Simulation summary

r²SCAN gives the perfect 60° dislocation in C (Fd-3m) (Burgers vector 1/2⟨110⟩, line along ⟨110⟩, glide plane (111), core structure: glide set, with a 5/7 ring and its core atoms paired along the line, dipole array with cores 12 Å apart) (remark: the same calculation in HSE06 missed its lab check) a highest occupied electronic state referenced to the bulk valence band edge (bulk E_g = 4.38 eV) of 0.05 eV and a LUMO energy above the bulk valence-band edge, with a bulk bandgap of 4.38 eV of 3.38 eV.

r²SCAN+rVV10 predicts that the ligand transfer F* + In(CH3)3 → CH3* + InF(CH3)2, which hands CH3 to a top Hf atom (originally bonded to 5 F and 1 O) on amorphous HfO2 with 6.7 F per nm² (1.19 nm² cell) (remark: one patch of a glass that a learned potential made; the ligand ends on another atom; the surface is metastable, as it has a lower form) has a C-Hf distance in the product between the atoms that were meant to bond of 3.51 Å.

B3LYP-D4/C-PCM predicts that the first transition state in the aqueous cleavage of the Si-N bond of Si(OSiH3)2(OH)-NHSiH3 (a cluster model of silicon oxynitride) by HF with H3O⁺ (3 further explicit waters, etchant at 1 mol/L, its parts already together, associative path; at this point: Si-F forms and H transfer) has a length of the Si–N bond to the leaving group of 1.860 Å, a magnitude of the unstable-mode frequency of 171 1/cm, a Si···F distance for the bond being formed of 2.433 Å and an angle of the bond being formed to the leaving-group bond of 174 degrees.

PBE0-D3(BJ)/SMD//B3LYP-D4 predicts that the aqueous cleavage of the Hf-O bond of Hf(OH)3-OY(OH)2(H2O) (a cluster model of doped or mixed HfO2) by HF2⁻ (3 extra explicit H2O, [etchant] = 1 M, incoming ligand coordinates to the metal first) (remark: this method missed its lab check; no saddle was found, so a constrained structure stands in for it; includes the metal's uptake of water; the metal may hold too few waters; forms with a further bridge, which can be much lower, were left out) has a Gibbs free energy change from the isolated reactants to transition state 3 (hafnium–oxygen bond scission) at 25 °C of -77.0 kJ/mol.

harmonic transition-state theory on optB88-vdW//rev-vdW-DF2 predicts that the dissociation of adsorbed CH₂C(O)CHC(CH₂)O into adsorbed CH₂C(O)CHC(CH)O and H on Ru(101̄1) (remark: the same calculation in rev-vdW-DF2 missed its lab check on barriers) has a log10(k_f/s⁻¹) at 200 °C of 4.5, a log10(k_f/s⁻¹) at 300 °C of 6.0, a log10(k_f/s⁻¹) at 400 °C of 7.1 and a log10 of the reverse rate constant in s⁻¹ at 300 °C, per site at unit coverages of 7.0.

ωB97M-V//ωB97X-D3(BJ) predicts that the gas-phase dissociative ionization e⁻ + Ge(NHMe)(NEtMe) → Ge(NEtMe)⁺ + NHMe + 2 e⁻ (remark: not checked against measurements) has a thermodynamic threshold (T = 0 K) of 9.48 eV.

CCSD(T)//ωB97X-D3(BJ) gives the gas-phase dissociative ionization e⁻ + ZrCl2(OEt) → ZrCl2⁺ + OEt + 2 e⁻ (remark: not checked against measurements; a structure keeps a stray imaginary mode) a thermodynamic threshold (T = 0 K) of 12.69 eV.

HSE06 on r²SCAN geometries gives a Zn atom (bonded to 4 O; to 5 O without the defect; 2.69 Å from the defect) at interstitial H (charge -1; as a hydroxyl; nearest metals Zn at 2.2 Å, Zn at 2.3 Å, In at 2.5 Å, In at 2.6 Å and In at 2.6 Å) in amorphous In-Zn-O with In:Zn = 1:3 (remark: such values missed their lab check; a learned potential made the glass; it may ionize in a larger cell; metals trap two of the electrons, and in HSE06 such forms are almost never as stable as charge +1; includes a lasting rearrangement of the glass) an electric quadrupole interaction constant C_Q(⁶⁷Zn) of -10.3 MHz.